Calculations on a neutral vacant Pd site (next to 6 Ag, 2 Mg and 4 Pd) in monoclinic MgPd6Ag5 (C2/m, no. 12) (36-atom simulation cell, with respect to the elemental phases) with DFT-r2SCAN yield a formation energy of 1.2 eV. With AM05, we obtain for B incorporated on the Al sublattice (site 3 of 5) in monoclinic InGa2Al5P8 (Pm, no. 6) (1 out of 10) (remark: doubtful: it includes the strain energy of another functional's geometry) a substitution energy of 1.6 eV. With r2SCAN+rVV10, we obtain for monoclinic In8MgSe7 (Cm, no. 8) (middle pair) a shortest distance between the two Mg atoms of 3.980 Å. With DFT-HSE06, we obtain for Yb incorporated on the Sc sublattice in cubic LiScAuAl (F-43m, no. 216) (1 out of 8) (remark: 4f levels left out) a calculated widest gap near the Fermi level of 0.566 eV and a calculated gap between filled and empty levels of 0.000 eV. With DFT (LDA), we obtain for Cl incorporated on the Br sublattice (11-fold site) in hexagonal Hg2NBr (P6_3/mmc, no. 194) (1 out of 8) a calculated widest gap near the Fermi level of 1.204 eV and a calculated gap between filled and empty levels of 1.204 eV. Calculations on the (001) surface plane of monoclinic HfTiN (C2/m, no. 12) (4.8-Å-thick slab) with DFT-HSE06 yield a work function of 3.9 eV. Calculations on the (100) surface plane of tetragonal Hf4ZrC5 (I4/m, no. 87) (14.6-Å-thick slab) with DFT-r2SCAN yield a surface energy of 2.5 J/m2. With DFT-r2SCAN, we obtain for the (11-20) surface plane of rhombohedral Ru2Ir2Co (R3m, no. 160) (6.7-Å-thick slab) (remark: doubtful) a work function of 4.5 eV. Calculations on La4SnPbO10 (P2/m) with MACE-MPA-0 (machine-learned potential) yield a formation energy of -2.8 eV/atom. Calculations on W incorporated on the Ca sublattice in monoclinic CaGa4O7 (C2/c, no. 15) (1 out of 4) with DFT-r2SCAN yield a substitution energy of 8.4 eV. Calculations on the (001) surface of Cs5HBr4 (I4/mmm) (17.6 Å film) with DFT-HSE06 yield an ionization energy of 4.4 eV. Calculations on hexagonal Ti2AlN (P6_3/mmc, no. 194) with AM05 yield a density of states within about 0.4 eV of the Fermi level of 0.439 states/eV per atom. With PET-MAD-S 1.6 (machine-learned potential), we obtain for orthorhombic Sr2Pd (Pnma, no. 62) a volume of 32 Å³/atom. Calculations on neutral Ag on the Pt site (next to 12 Pt) in cubic Pt7Ag (Fm-3m, no. 225) (calculated in a cell of 32 atoms) with DFT-r2SCAN yield a density of states within about 0.4 eV of the Fermi level of 1.073 states/eV per atom. Calculations on Co incorporated on the Mg sublattice in orthorhombic MgVO3 (Cmcm, no. 63) (1 out of 6) with BEEF-vdW (remark: doubtful: the moment doesn't fit the electron count, so bands are partly filled on this k-mesh) yield a net spin moment of the cell of 8.85 μB and a largest spin moment on one atom of 2.521 μB. With DFT-r2SCAN, we obtain for the (10-10) surface plane of trigonal NaTl2CrCl6 (P-3m1, no. 164) (11.9-Å-thick slab) a surface energy of 0.1 J/m2. With BEEF-vdW, we obtain for the (110) surface plane of tetragonal Y2IrIn (P4/mmm, no. 123) (9.7-Å-thick slab) a work function of 3.6 eV. Calculations on Ti substituting for Co in CsCl-type CoSi (Pm-3m) (25% Ti) with WC yield a density of states within about 0.4 eV of the Fermi level of 0.710 states/eV per atom, a spin polarisation near the Fermi level of -15.02 %, a net spin moment of the cell of 1.051 μB and a largest spin moment on one atom of 0.389 μB. With DFT-PBEsol, we obtain for orthorhombic Ba2ZnBi2 (Ibam, no. 72) a formation energy of -0.8 eV/atom. With DFT-PBEsol, we obtain for a neutral vacant Mn site in cubic HfMn4Al (F-43m, no. 216) (calculated in a cell of 24 atoms) a mean outward shift of the defect site's first shell of neighbours of -0.051 Å and a largest shift of a host atom of 0.069 Å. Calculations on the (110) surface plane of β-TaNO (10.5-Å-thick slab) with HSE12 yield an electron affinity of 3.0 eV. With HISS, we obtain for monoclinic Sc10Sb3As5Se2 (Pm, no. 6) a density of states within about 0.4 eV of the Fermi level of 0.208 states/eV per atom and an energy of mixing from Sc5Sb4Se and Sc5As4Se in the I4/m structure of 27.88 meV/atom. Calculations on the (110) surface plane of cubic RhSn2 (Fm-3m, no. 225) (11.2-Å-thick slab) with DFT-PBEsol (remark: doubtful) yield a density of states within about 0.2 eV of the Fermi level of 0.504 states/eV per atom. Calculations on the (100) surface plane of tetragonal ZrTaSi (P4/nmm, no. 129) (7.6-Å-thick slab) with DFT-HSE06 yield a density of states within about 0.2 eV of the Fermi level of 0.660 states/eV per atom. With r2SCAN+D3(BJ), we obtain for L12 ZrPt3 (Pm-3m) a formation energy of -1.1 eV/atom. Measurements on ZrPt3 (P63/mmc) find a formation enthalpy of -552 kJ/mol (298 K). Calculations on rhombohedral LiFeHf2O6 (R3, no. 146) with MACE-MPA-0 (machine-learned potential) yield a shear modulus (Hill average) of 54.75 GPa, a Young's modulus (Hill average) of 143.3 GPa, an elastic constant C11 of 231.3 GPa, an elastic constant C12 of 100.9 GPa, an elastic constant C13 of 68.43 GPa and an elastic constant C33 of 196.1 GPa. With DFT-PBEsol, we obtain for a neutral vacant Bi site in orthorhombic Sr2Au3Bi (Fmmm, no. 69) (calculated in a cell of 36 atoms) a density of states within about 0.4 eV of the Fermi level of 0.401 states/eV per atom. Calculations on the (10-10) surface plane of rhombohedral Ag3AuSe2 (R32, no. 155) (8.4-Å-thick slab) with DFT-PBEsol yield a surface energy of 0.2 J/m2. With DFT-r2SCAN, we obtain for the (100) surface plane of tetragonal AgCuAl2Se4 (I-42m, no. 121) (5.6-Å-thick slab) a mean distance to the nearest neighbour of 2.317 Å, a distance between the film's outermost nuclei of 6.189 Å and a shortest distance between two atoms of 2.208 Å. Calculations on Fe incorporated on the Sn sublattice in rhombohedral CdSnO3 (1 out of 8) with PBEsol+SOC yield a net spin moment of the cell of 2.079 μB, a largest spin moment on one atom of 1.834 μB and a largest orbital moment on one atom, in size of 0.005 μB. Calculations on trigonal HfTiSi (P31m, no. 157) with AM05 yield a density of states within about 0.4 eV of the Fermi level of 0.664 states/eV per atom. With DFT-r2SCAN, we obtain for Ir incorporated on the Ta sublattice (site 1 of 2) in monoclinic YLuTa2O8 (C2, no. 5) (1 out of 4) a calculated widest gap near the Fermi level of 1.344 eV and a calculated gap between filled and empty levels of 0.339 eV.